With r2SCAN meta-GGA, we obtain for a Zn atom (bonded to 4 O; 3.75 Å from the defect) at an O vacancy holding one H (charge -1; as H on metal; the missing O was bonded to 2 Ga and 2 Zn; nearest metals Ga at 1.8 Å, Zn at 2.6 Å, Zn at 2.8 Å, Zn at 3.3 Å and Zn at 3.4 Å) in amorphous Ga-Zn oxide (Ga:Zn = 1:2) (remark: not checked against measurements; a learned potential made the glass; metals trap two of the electrons, and in HSE06 such forms are almost never as stable as charge +1; includes a lasting rearrangement of the glass; without the cell's charged background, about 0.2 eV higher per unit of positive charge; with the core hole its sign may differ) an initial-state zinc 1s core-electron binding energy minus its mean value in the film without defects of -0.38 eV and an initial-state contribution to the Zn 1s binding energy shift, referenced to the same atom with no defect present of -0.09 eV.
Calculations on an intermediate of the gas-phase abstraction MoO2Br2 + SiH3 → MoO2Br + SiH3Br (doublet, with both the old and the new bonds, off the path) with ωB97M-V//ωB97X-D3(BJ) (remark: not checked against measurements) yield an enthalpy at 298 K with respect to the infinitely separated reactants of -118.4 kJ/mol.
With DD-PBE0, we obtain for interstitial F in amorphous In-Ga-Zn oxide (In:Ga:Zn = 5:1:3) (at a site where it rests at charge -1 as a fluoride ion, with F bonded to In at 2.14 Å, Zn at 2.21 Å, Fermi level at the conduction band minimum, against ½F2) (remark: a learned potential made the glass; not checked against measurements; one site in one model) an E^f (q = -1) of -3.10 eV.
Calculations on a single gas-phase pair of neutral Sr and Hf atoms (lowest-lying state found, measured from the free-atom dissociation limit) with scalar-relativistic MP2 (remark: not checked against measurements; lacks spin-orbit coupling, which matters here) yield a two-body interaction energy at 1.8 Å separation of 9.174 eV, a two-body interaction energy at 2 Å separation of 4.604 eV, a two-body interaction energy at 2.2 Å separation of 2.861 eV, a two-body interaction energy at 2.4 Å separation of 1.417 eV, a two-body interaction energy at 2.6 Å separation of 0.702 eV and a two-body interaction energy at 2.8 Å separation of 0.479 eV.
Calculations on gaseous Rh(C2H5)(PF3)2 with ωB97X-D3(BJ) yield an electric dipole magnitude of 3.34 D.
Calculations on Ru_Al-V_Al pair in tetragonal Ru<sub>2</sub>Al<sub>3</sub> (I4/mmm, tetragonal) with r2SCAN + transition-state theory with r2SCAN vibrations (remark: this method missed its lab check on diffusion in compounds; its lowest form is Ru vacancy plus 2 × Ru on Al's site; uses lower magnetic states in which it wasn't relaxed) yield a log10 D<sub>defect</sub> (cm²/s) at 300 °C, in-plane (⊥ c) of -12.7.
With r2SCAN+rVV10, we obtain for one Mo atom on free-standing monolayer 1H-MoSe2 with one Mo vacancy (remark: not checked against measurements; a trap on the path costs more to leave; leaving the opening costs more) an energy barrier for passing through the monolayer from the landing site of 0.02 eV.
Calculations on a surface Ru atom (bonded to 9 Ru, and to Cl and Ta of the adsorbate; 0.1 Å above the adsorbate-free surface's top heavy atom; one of 2 alike) beside intact adsorbed TaCl5 on bare Ru(0001) surface (surface coverage 0.99 nm⁻²) with r2SCAN on r2SCAN+rVV10 geometries yield a Ru Bader charge (ground state) of 0.00 e and a final-state Bader charge of Ru, including the core-hole charge of -0.26 e.
Calculations on a niobium substitutional (Nb<sub>Al</sub>) in cubic Al (Fm-3m, cubic) with r2SCAN meta-GGA yield a defect relaxation volume (216-site supercell) of 2.8 Å³ and a distance from the point-defect atom to the closest aluminum atom of 2.81 Å.
With r2SCAN+rVV10, we obtain for F-substituted β-Si<sub>3</sub>N<sub>4</sub>(10-10) (1.5 N nm⁻² removed from the bare surface, 3 F added per N removed) (1.32 nm² surface cell) (remark: a rebuilt layer, which a real surface needn't reach) a highest occupied state of the slab's upper half relative to the vacuum level of -6.55 eV and a conduction band minimum of the slab's upper half relative to vacuum of -3.04 eV.
With ωB97M-V//ωB97X-D3(BJ), we obtain for the reaction IrCl₂Br₂(g) → IrClBr₂(g) + Cl(g) (remark: not checked against measurements; a ground state's spin is unsure) a bond strength (BDE, 0 K) of 2.18 eV.
With optB88-vdW//rev-vdW-DF2, we obtain for O-precovered Ir(111) (5.8 O per nm²) with adsorbed O<sub>3</sub> (surface cell area 1.03 nm²) (remark: the same calculation in rev-vdW-DF2 missed its lab check on clean surfaces; an adsorbed state may be short-lived; it may split as it lands) a binding energy to the surface (negative if bound) of -2.53 eV and an adsorption energy relative to that on the clean surface (positive = destabilized) of 0.20 eV.
Calculations on the reaction H2 → H* + H* (dissociative adsorption) on clean amorphous InGaZnO<sub>4</sub> surface (1.16 nm² supercell) with rev-vdW-DF2//r2SCAN+rVV10 (remark: r2SCAN+rVV10 missed its lab check on barriers; a product with both H on O may be much lower; one patch of a glass that a learned potential made) yield an activation energy of the backward reaction of 0.52 eV.
Calculations on rock-salt SnAs (J ∥ [110] on (001), single crystal, Fuchs-Sondheimer-type diffuse surfaces with p = 0) with r2SCAN + a Boltzmann size-effect model (remark: not checked against measurements; its bulk resistivity comes from a calculation that missed its lab check; the phonons aren't converged) yield an electrical resistivity at T = 295 K for a square cross-section interconnect line with 5 nm width of 30.4 μΩ·cm, an electrical resistivity at T = 295 K for a square cross-section interconnect line with 10 nm width of 19.6 μΩ·cm and an electrical resistivity at T = 295 K for a square cross-section interconnect line with 20 nm width of 14.2 μΩ·cm.
Calculations on an O atom (neighbours Ga at 1.89 Å (which has 4 O), Ga at 1.93 Å (5 O), Zn at 2.15 Å (4 O), Zn at 2.22 Å (4 O); 2.39 Å from the defect) at interstitial H (charge -1; as H on metal; nearest metals Ga at 1.6 Å, Zn at 2.1 Å, Ga at 2.7 Å, Ga at 3.1 Å and Ga at 3.2 Å) in amorphous multicomponent oxide with In, Ga and Zn cations in a mole ratio of 1:2:1 with LAK on r2SCAN geometries (remark: such values missed their lab check; a learned potential made the glass; usually not the lowest form at this charge; includes a lasting rearrangement of the glass) yield a ¹⁷O NMR quadrupolar coupling parameter C_Q of 2.56 MHz and an electric field gradient asymmetry parameter of 0.79.
Calculations on hexagonal ZrB<sub>2</sub> (P6/mmm, hexagonal) (AlB<sub>2</sub>-type phase, under pure shear stress on (10-10) along [-12-10]) with DFT (PBEsol) yield a Cauchy shear stress at 1.4% shear strain of 3.69 GPa, a Cauchy shear stress at 3.5% shear strain of 9.20 GPa, a Cauchy shear stress at 7% shear strain of 18.2 GPa, a Cauchy shear stress at 10.5% shear strain of 26.5 GPa, a Cauchy shear stress at 14% shear strain of 33.9 GPa and a Cauchy shear stress at 17.5% shear strain of 39.3 GPa.
With ωB97M-V//ωB97X-D3(BJ), we obtain for the gas-phase DEA pathway of NH<sub>2</sub>OH with NH<sub>2</sub>⁻ as the ionic fragment and OH as the neutral fragment (parent molecule: hydroxylamine) (remark: not checked against measurements) a 0 K thermochemical threshold energy of 2.01 eV.
With ωB97X-D3(BJ), we obtain for gaseous W(C2H4)(CO)4⁺ (doublet, cation of: tetracarbonyl(ethylene)tungsten) a shortest center-to-ligand W-C distance of 2.026 Å, a longest centre–ligand distance r<sub>max</sub>(W–C) of 2.298 Å, a smallest carbon–tungsten–carbon angle of 87 deg, a largest C–W–C bond angle of 173 deg, a smallest C-W-C2H4 angle of 93 degrees and a largest C-W-C2H4 angle of 140 degrees.
With ωB97M-V/SMD//B3LYP-D4 with no outer waters, we obtain for the reaction [Ru(H<sub>2</sub>O)<sub>6</sub>]²⁺ + NH<sub>3</sub> ⇌ [Ru(NH<sub>3</sub>)(H<sub>2</sub>O)<sub>5</sub>]²⁺ + H<sub>2</sub>O in aqueous solution (remark: this method missed its lab check; the method's mean absolute error on like measurements is 8.1 log units) a log K for binding at 25 °C of 9.7 and a standard reaction free energy ΔG° at 25 °C of -55.3 kJ/mol.
Calculations on a single gas-phase pair of neutral Cl and V atoms (lowest state found, head-on (180° c.m. scattering), c.m. energies) with scalar-relativistic r2SCAN (remark: not checked against measurements; r2SCAN's free V atom has a configuration that isn't the lowest in CCSD(T)) yield a minimum internuclear distance at a collision energy of 1 eV of 1.619 Å, a minimum internuclear distance at a collision energy of 3 eV of 1.556 Å, a minimum internuclear distance at a collision energy of 10 eV of 1.408 Å, a minimum internuclear distance at a collision energy of 30 eV of 1.195 Å, a minimum internuclear distance at a collision energy of 100 eV of 0.921 Å and a minimum internuclear distance at a collision energy of 300 eV of 0.703 Å.
Calculations on tetragonal ZrO<sub>2</sub>:Sc,Nb (P42/nmc, 6.25% Sc and 6.25% Nb relative to all cations) (zero external stress, random alloy modelled by one Zr<sub>28</sub>Sc<sub>2</sub>Nb<sub>2</sub>O<sub>64</sub> SQS) with r2SCAN+rVV10 yield an effective coordination number around Sc of 6.5, a mean bond length around Sc of 2.171 Å, an effective coordination number around Zr of 6.6, a mean bond length around Zr of 2.151 Å, an effective coordination number around Nb of 4.5 and a mean bond length around Nb of 1.943 Å.
Calculations on gaseous RhCp(C2H4)(CO) (name: carbonyl(cyclopentadienyl)(ethylene)rhodium) with ωB97X-D3(BJ) yield a shortest center-to-ligand Rh-C distance of 1.848 Å, a longest centre–ligand distance r<sub>max</sub>(Rh–C) of 2.283 Å, a C-Rh-C2H4 angle of 91 degrees, a ∠(C–Rh–Cp_cent) of 135 deg and a C2H4-Rh-Cp angle of 134 degrees.
With r2SCAN meta-GGA, we obtain for a Zn atom (bonded to 4 O; 3.71 Å from the defect) at an O vacancy holding one H (charge -1; as H on metal; the missing O was bonded to 2 In and 2 Zn; nearest metals Zn at 1.8 Å, In at 2.0 Å, In at 2.3 Å, Zn at 2.4 Å and Zn at 3.3 Å) in amorphous In-Zn oxide (In:Zn = 1:3) (remark: not checked against measurements; a learned potential made the glass; it may ionize in a larger cell; metals trap two of the electrons, and in HSE06 such forms are almost never as stable as charge +1; without the cell's charged background, about 0.2 eV higher per unit of positive charge; with the core hole its sign may differ) an initial-state zinc 1s core-electron binding energy minus its mean value in the film without defects of 0.34 eV and an initial-state contribution to the Zn 1s binding energy shift, referenced to the same atom with no defect present of 0.08 eV.
With RPBE//rev-vdW-DF2, we obtain for the reaction SiH2Cl2* → SiHCl2* + H* on Si-terminated tetragonal WSi2(112) (remark: not checked against measurements) a reaction energy relative to isolated adsorbed species, without coadsorbate interactions of -1.22 eV.